First-principles data

Cu2Ga4Sc (space group R-3m), same cell size and shape as ScIr2Ga4 by HSE06 -> density of states within about 0.2 eV of the Fermi energy 0.266 states/eV per atom
NbS2 (space group R-3m), -1.5% biaxial strain in the (0001) plane, other dimensions held by GFN1-xTB (tight binding) -> density of states within about 0.2 eV of the Fermi energy 1.035 states/eV per atom, mean Fermi velocity ⟨vF⟩ 2.140 10⁵ m/s, strain energy Es 2.085 meV/atom, average in-plane stress (tensile positive) -1.718 GPa
S5SeTaZr2 (space group P3m1) by BEEF-vdW -> density of states within about 0.2 eV of the Fermi energy 0.363 states/eV per atom
CaAu4ZnIn (space group I-4m2) by GAM -> density of states within about 0.2 eV of the Fermi energy 0.384 states/eV per atom